Simulation summary

DFT (r2SCAN) gives palladium at the coincidence-lattice interface of rhodium (111) with the aluminum-terminated (0001) face of α-phase Al2O3 (solute on an Rh site 3.2 Å from the interface, one per 0.75 nm², 3:1 cell match, 30° rotation, Al2O3 strain -2.2% and -2.2%) (remark: not checked against measurements; an idealized interface, with no sites tried inside the Al2O3; the cell's two interfaces act on each other across the thin layer; the host has moments that may be an artifact) a segregation energy from a substitutional site in bulk Rh (negative if bound) of 0.07 eV. rev-vdW-DF2 predicts that solid Na4(C8H6F6NO)4 (C8H6F6NO has SMILES C=CCN=C(C=C([O-])C(F)(F)F)C(F)(F)F) (molecular crystal, P21/c, Z = 4 (primitive cell), ordered model of the disordered structure) has a mean Na-F bond length of 2.582 Å, a mean Na-N bond length of 2.425 Å, a mean Na-O bond length of 2.372 Å, a mean bridged Na-Na distance of 3.419 Å, a shortest intermolecular F-H contact of 2.35 Å and a shortest intermolecular C-H contact of 2.67 Å. HISS + one-dimensional multiphonon theory with HSE06 coupling predicts that the Be-Ca pair (Be(Ga)–Ca(Ga)) in wurtzite gallium nitride (total spin moment of 1 μB in the +1 charge state and 0 μB in the 0 charge state) (remark: the carrier changes its orbital on the way; other routes probably dominate; such values missed their lab check badly, and real capture can be far faster) has a direct multiphonon capture cross-section at 300 K (electron capture at charge +1) of 6.1e-23 cm². HISS gives an As dopant on an O site (As(O)) in monoclinic zirconia (P2_1/c, No. 14) (O site with 3 Zr ligands, mean bond length 2.09 Å, net spin moment 0 μB when the charge is +7 and 1 μB when it is +6) (remark: it has rearranged away from the named sites; one charge is never the lowest (negative U); an unsure charge correction; the carrier changes its orbital on the way; one vibration describes it poorly; such barriers missed their lab check, and real ones can be far lower) a Marcus capture barrier (electron capture at charge +7) of 0.05 eV. rev-vdW-DF2 gives HNMe2 adsorbed on bare TaC(100) (coverage 0.78 per nm², intact) a shortest bond from adsorbate N to surface Ta of 2.40 Å. a mean-field microkinetic model on RPBE//rev-vdW-DF2 (worse than guessing on published processes) gives thermal ALD of Ni on Ni(111) from Ni(tmeda)Cl2, then SiH4 (doses: 10 Pa for 2 s then 100 Pa for 10 s, with 5 s purges, tmeda: tetramethylethylenediamine) (remark: this model missed its lab check; the model has no sink for the precursor's carbon, so any that stays limits growth; some by-products' volatility is assumed; the precursor may be bound too weakly, as this method favours another spin; self-limited growth, with solid C favoured) a net Ni growth per cycle (400 °C) of 7.1 atoms/nm². r2SCAN+rVV10 predicts that the band of the symmetric W-F stretch of F bonded to Mo and W (one mode per cell) at the reacting site after the step WF5* → WF4* + F* (earlier: WF6 dissociates at its bond to F) on clean Mo(110) (cell area 1.1 nm²) (remark: other bonds also changed, which the equation doesn't show; the product may have lower forms) has a mean length of the stretching bonds of 1.964 Å and a Cartesian force constant between the bond's two atoms (along the bond) of 14.0 eV/Å². RPBE on r2SCAN geometries gives Na diffusing by the vacancy mechanism in tantalum nitride (P-62m, No. 189) (replacing tantalum, with a tantalum-site vacancy as its partner) (remark: not checked against measurements; activation energies built on it missed their lab check) a migration barrier (within the (001) plane) of 3.77 eV, a upper bound on the migration barrier (in all three dimensions) of 4.15 eV and a top of the highest hop in which the guest moves (above the lowest guest-vacancy pair) of 1.15 eV. DD-PBE0 on HSE06 geometries predicts that the Al-Ti pair (Al(Si)–Ti(Si)) in beta-silicon nitride (charge 0, spin 1/2, about C1 symmetry, nucleus: Al with 4 N at 1.81 to 1.90 Å, part of the defect, 1.9 Å from the atom with the most spin) has a quadrupole coupling eQVzz/h of ²⁷Al of 7.83 MHz and a net spin on the atom (in its Voronoi cell) of -0.002 electrons. r2SCAN+rVV10 predicts that the reaction Si-O + HCl → Si-Cl + H-O of one molecule with one Si-O bond in SiO2 (amorphous, low density) (for cleavage of one 1.62 Å bond selected for a low transition-state energy, where the attacked Si has 4 O neighbors and the departing O has 2 Si neighbors, with an Si–O–Si angle of 123°) (remark: barely checked against measurements; the glass is a bond-switching model; probably about 0.2 eV too low, to judge by coupled cluster on molecules; the attacked bond doesn't fully break) has a transition-state energy (relative to the free gas and the empty glass) of 0.60 eV and an activation barrier (from the molecule's lowest state beside the bond) of 0.95 eV. r2SCAN+rVV10//rev-vdW-DF2 gives the reaction Zr(cyclo[C(CH2)CHCHCHCH])(MeCp)* → Zr(MeCp)* + cyclo[C(CH2)CHCHCHCH]* on Al-terminated D023-ZrAl3(110) (remark: the same calculation in rev-vdW-DF2 missed its lab check; only an estimate, as no saddle converged) an activation barrier from the adsorbed reactant of 0.94 eV. harmonic transition-state theory on optB88-vdW//rev-vdW-DF2 predicts that the reaction Ni(CH2CHCH2)(Cp)* → Ni(CH2CHCH)(Cp)* + H* on Ni-terminated δ-Ni2Si(100) (axes b < a < c) precovered with 22.9 Ni per nm² (surface cell area 1.05 nm²) (remark: the same calculation in rev-vdW-DF2 missed its lab check on clean surfaces' barriers; the barrier may be too high, as the path starts above the reactants' lowest state; the program warned about an electronic state; may be too fast, as any rise to the separated fragments isn't counted) has a log10 of the reaction probability per collision from the gas (300 °C) of 0.0.